optB88-vdW//rev-vdW-DF2 gives the reaction RuO2* → RuO* + O* on Al/Ru-terminated RuAl(110) (remark: this method puts whole depositions too far uphill) a reaction energy E_rxn, non-interacting separate adsorbates of -0.14 eV.